Formula, System, Theory, Remark, "log10(net TOF / s⁻¹) at 150 °C, without competing reactions", "log10(net TOF / s⁻¹) at 250 °C, without competing reactions", "log10(net TOF / s⁻¹) at 350 °C, without competing reactions", "log10(net TOF / s⁻¹) at 450 °C, without competing reactions"
"monoclinic HfO₂(001) (aminated, bridging NH₂: 3.8 nm⁻², bridging OH: 3.8 nm⁻²)", "reaction O-H* + HfCl4 → O-HfCl3* + HCl, 1.06 nm² periodic slab, gas held at 10 Pa", transition-state theory on ωB97M-V//r2SCAN+rVV10, r2SCAN+rVV10 missed its lab check on sticking probabilities; the slab has a lower form, -0.5, 2.0, 3.6, 4.0